DFT results

## Pd4S (P-421c)
r2SCAN+rVV10 results
elastic shear modulus: 43 GPa
modulus of elasticity: 120 GPa

## OsZn15Sn16As24N8 (P1)
r²SCAN results
atomic volume: 21.7 Å³ per atom

## Sc2AlHf2N3 (#194)
r²SCAN results
atomic volume: 13.5 Å³ per atom

## Pd5Te6 (#12)
r²SCAN results
elastic shear modulus: 18 GPa
modulus of elasticity: 50 GPa

## Bi3O2Se3 (#139)
HSE results
computed electronic band gap: 0.90 eV

## CsCu2TaSe4 (#40), start: HSE06
GW (G0W0@HSE06) results
computed electronic band gap: 3.01 eV

## ScZr2Sb (110) surface (#82)
r2SCAN+rVV10 results
specific surface energy: 1.39 J/m^2

## Sr2Pt3 (021) surface (#64)
r²SCAN results
work function φ: 2.18 eV

## Sc2SnO5 (310) surface (#15)
band alignment (HSE06, as a correction to r2SCAN) results
remark: about 0.5 eV more on a face of like energy
conduction-band discontinuity ΔEC with respect to InP (HSE06 hybrid functional): 1.85 eV

## wolframite-type ScTaO4 (P2/c), (11-1) surface
r²SCAN results
remark: on (11−1), next to O and Ta
r2SCAN activation energy for H2 dissociation from the gas phase: 0.488 eV
kinetic barrier to dissociation of surface-bound H2 with the r2SCAN meta-GGA: 0.67 eV
transition-state energy ETS for dissociative adsorption of H2 (r²SCAN): 0.49 eV

## CuCd2GaTe4 (#121), V(Cu)[0] defect, at the Cu-rich extreme
r²SCAN results
E_f: 0.41 eV

## In2Ga4O9 (#165)
r²SCAN results
optical dielectric constant calculated with r2SCAN: 4.18

## K3Ni2O4 (#63)
r2SCAN+U+rVV10 results
E_form: -1.31 eV atom⁻¹

## Nb3Ge2 (211) surface (#127)
GGA-PBEsol results
specific surface energy: 1.88 J/m^2

## SrCaSmBiO6 (#7)
r2SCAN+rVV10 results
atomic volume: 14.4 Å³ per atom

## sulvanite-type copper tantalum sulfide
r2SCAN+rVV10 results
E_form: -0.69 eV atom⁻¹

## RbZnScS3 (Cmcm)
r2SCAN+rVV10 results
magnetic moment per atom: 0.00 Bohr magnetons per atom

## Mg6PdIn3 (#123)
r2SCAN+rVV10 results
E_form: -0.24 eV atom⁻¹

## SrCa2O3 (#164), Ni(i) defect
the study of a defect (r2SCAN, against HSE06's band edges) results
defect formation energy at mid-gap under the most favorable growth conditions: 4.12 eV
formation energy of the interstitial with the Fermi level at midgap, referenced to the pure element: 4.12 eV

## Pd2Si (palladium silicide) (#225), V(Pd)[0] defect
r²SCAN results
vacancy-induced Δμ_tot: 0.00 Bohr magnetons

## Ti3Ta2MoB4 (012) surface (#10)
r²SCAN results
molecular H2O adsorption energy (DFT, r2SCAN): -1.17 eV

## orthorhombic silicon diarsenide (#55)
r2SCAN+D4 results
exfoliation energy: 17.3 meV/Å^2

## Sr4MoO6 (#167), compare: mixture
PBEsol against the same mixture relaxed again results
E(compound) − E(competing-phase mixture) in PBEsol: 58 meV/atom

## Zr2IrZn (#11)
r²SCAN results
E_form: -0.69 eV atom⁻¹